1. amorphous SiO2 with 4.1 OH per nm², etch step (*O)3SiF + H2(g) → (*O)2SiHF + *OH (H2 breaking the Si-O back bond), at the Si that starts bonded to F at 1.58, O at 1.60, O at 1.61 and O at 1.63 Å, whose 1.63 Å bond breaks, 1.45 nm² cell: transition-state theory on HSE06-D3(BJ)//r2SCAN+rVV10 with a ωB97M-V cluster correction (remark: r2SCAN+rVV10 missed its lab check on barriers; one patch of a glass that a learned potential made; one site of one small amorphous model; the reference surface relaxed to a lower form; the surface is metastable, as it has a lower form) log10 of the reaction rate per free site in s⁻¹ from the gas phase at 1 Torr and 25 °C -39.2, log10 of the reaction rate per free site in s⁻¹ from the gas phase at 1 Torr and 250 °C -20.7, log10 of the reaction rate per free site in s⁻¹ from the gas phase at 1 Torr and 600 °C -11.0